Calculated properties

With r²SCAN+rVV10, we obtain for a neutral antimony vacancy in BaSb₂Te₄ (R3̄m, #166) (Sb-rich) an E_f of 1.9 eV.
With r2SCAN, we obtain for a neutral O vacancy in SrZrO3 (Pnma) (O-rich) an E_f of 7.1 eV.
With PBEsol, we obtain for a neutral nitrogen vacancy in KScZr₂N₄ (R3̄m, #166) (N-rich) an E_f of 3.2 eV.
With r²SCAN+rVV10, we obtain for a neutral silver vacancy in Cs₂AgCl₃ (Pnma, #62) (Ag-rich) an E_f of 1.6 eV.
Calculations on a neutral indium vacancy in InZr₂N₂ (P4/nmm, #129) (In-rich) with r2SCAN yield an E_f of 1.0 eV.
Calculations on a neutral sulfur vacancy in Sr₇Bi₂S₁₀ (C2, #5) (S-rich) with r²SCAN+rVV10 yield an E_f of 2.6 eV.
Calculations on a neutral B vacancy in MgB2N2 (R-3m) (B-rich) with r²SCAN+rVV10 yield an E_f of 2.0 eV.
With r2SCAN, we obtain for a neutral oxygen vacancy in MnNb₃O₆ (P6₃22, #182) (O-rich) an E_f of 5.2 eV.
Calculations on a neutral nitrogen vacancy in Hf₄ON (P2₁/c, #14) (N-rich) with r2SCAN yield an E_f of 3.7 eV.
Calculations on a neutral nitrogen vacancy in Lu₂Hf₃N₆ (C2/m, #12) (N-rich) with r2SCAN yield an E_f of 3.4 eV.
Calculations on a neutral titanium vacancy in Bi₂TiO₅ (Cmc2₁, #36) (Ti-rich) with r2SCAN yield an E_f of 11.6 eV.
Calculations on a neutral nitrogen vacancy in TiNb₇N₁₂ (Pm, #6) (N-rich) with r2SCAN yield an E_f of 0.3 eV.